Computed values

Task: estimate the r2SCAN on HSE06 geometries result for a vacancy of O in monoclinic HfO2 [P21/c] (charge -2, spin 1, on the O site with 4 Hf at a mean 2.20 Å, about C1 symmetry, nucleus: Hf with 6 O at 2.06 to 2.28 Å, 3.86 Å from the atom with the most spin) (remark: hardly checked against measurements for such a metal; the ground state is unsure; the orbital term is left out, and may be large; the isotropic part lacks core polarization).
Answer: Hf-177 isotropic HFCC 21.1 MHz and axial part (A∥ − A_iso)/2 of the ¹⁷⁷Hf hyperfine tensor 2.33 MHz